Calculated properties

Q: What does r²SCAN give for a neutral cobalt interstitial (Co_{i}) in trigonal CoGa4RuSc3 (P3) (27-site supercell, all Δμ = 0 relative to the elemental phases)?
A: The defect formation energy is 1.93 eV.

Q: What does PET-OMat-S (machine-learned potential) give for tetragonal Au4Cu4Ru (I4/mmm) (remark: doubtful: it relaxed to a cell whose proportions differ from the given one's by over 8%)?
A: The energy of formation is 0.12 eV per atom.

Q: What does r²SCAN give for a scandium dopant on a thorium site (ScTh) in trigonal I6SnTh (P-31c) (1 out of 4)?
A: The substitution energy is 1.87 eV.

Task: estimate the GGA-PBEsol result for tetragonal CoNi2Zn (P4/mmm) (remark: without LO-TO splitting).
Answer: top optical phonon 280 cm⁻¹

Task: estimate the SOGGA result for Bi substituting for Sn in Au4In2SnSb (I4/mmm) (1 in 4).
Answer: density of states within about 0.4 eV of the Fermi level 0.422 states/eV per atom

Task: estimate the GGA-PBEsol result for the tetragonal ordered Zr0.5Ti0.5O2 (100) surface (P-421m) (9.4 Å thick film).
Answer: mean distance to the nearest neighbour 1.889 Å, distance between the film's outermost nuclei 9.119 Å and shortest distance between two atoms 1.810 Å

Q: What does r2SCAN+rVV10 give for Zr5TiZn6 (Cmmm)?
A: The density of states within about 0.4 eV of the Fermi level is 0.474 states/eV per atom.

Task: estimate the HSE result for the monoclinic Ag4Al7 (100) surface (C2/m) (9.1 Å thick film).
Answer: calculated band gap 0.00 eV

Q: What does GGA-PBEsol give for the tetragonal Al4Cu (110) surface (I4/mmm) (4.0 Å thick film)?
A: The surface energy is 1.26 J/m².

Task: estimate the GGA-PBEsol result for the orthorhombic O4Ti2V (100) surface (Fdd2) (4.7 Å thick film).
Answer: net moment 0.00 μB per atom

Task: estimate the LDA result for YbRu2Si2 (I4/mmm) (remark: doubtful: it includes the strain energy of another functional's geometry).
Answer: energy of formation -0.83 eV per atom

Q: What does BEEF-vdW give for a neutral Cu-on-Au antisite (next to 1 Cu, 4 In and 3 Sn) in Au2CuIn2Sn (R3m) (24-atom cell)?
A: The density of states within about 0.4 eV of the Fermi level is 0.356 states/eV per atom.